1. single N2 molecule in an interstitial position in amorphous InGaZnO4 cooled from the melt at 270 K/ps, Fermi level at the conduction band minimum, against N2 gas: HISS (remark: a learned potential made the glass; not checked against measurements; without dispersion) standard deviation of the energy of formation at charge 0 across sites neighbouring voids 0.34 eV